{"compound": "cubic pyrochlore Cd2Re2O7", "method": "r2SCAN+rVV10, corrected for spin-orbit coupling", "formation energy [eV/atom]": -1.58}